Calculated properties

AcFe2RhO6(O2) (space group P2/m) | r²SCAN+U | net moment 0.00 μB per atom